thortveitite-type Er2Si2O7(110) surface, d_slab = 5.3 Å by DFT-HSE06 → electron affinity (EA) 2.19 eV
MnPtSe4 [C2/m], sheet, 1 layer by r2SCAN+rVV10 (remark: not the ground state) → electron affinity (EA) 5.19 eV
MgSbSe2Br [C2/m], (110) surface, 11.3 Å film by DFT (LDA) → electron affinity (EA) 4.43 eV
ScInN2(11-20) surface [P3m1], d_slab = 5.3 Å by r2SCAN+D3(BJ)-ATM → electron affinity (EA) 3.42 eV
PbO2 [Pnma], (100) surface, 4.1 Å film by HSEsol+SOC → electron affinity (EA) 6.92 eV
GeSiO4 [Pc], (010) surface, 7.1 Å film by DFT-r2SCAN → electron affinity (EA) 4.65 eV
CrPS3Te, sheet by DFT-PBEsol → electron affinity (EA) 5.32 eV
Al2PAs [I-42d], (110) surface, 7.9 Å film by DFT-HSE06 → electron affinity (EA) 4.12 eV
LaAgO(100) surface [P4/nmm], d_slab = 6.0 Å by DFT-r2SCAN → electron affinity (EA) 2.06 eV
BaCu2Sb2Se6(010) surface [P-1], d_slab = 20.4 Å by HISS → electron affinity (EA) 4.58 eV
Cs2NbSeCl5(100) surface [I4mm], d_slab = 14.6 Å by MS2 → electron affinity (EA) 4.49 eV
BaMgF4, film, in (010) orientation,, with a thickness of about 7 Å by OFR2 → electron affinity (EA) 1.24 eV
Sr5O4 [I4/m], (100) surface, 8.2 Å film by DFT-HSE06 → electron affinity (EA) 1.42 eV
Ba2CaF6(010) surface [Immm], d_slab = 5.9 Å by r2SCAN+SOC → electron affinity (EA) 1.90 eV
Ga2AsSb [P21], (100) surface, 7.6 Å film by BEEF-vdW → electron affinity (EA) 4.34 eV
Ag2TeS(100) surface [Cmc2_1], d_slab = 8.9 Å by SG4 → electron affinity (EA) 3.90 eV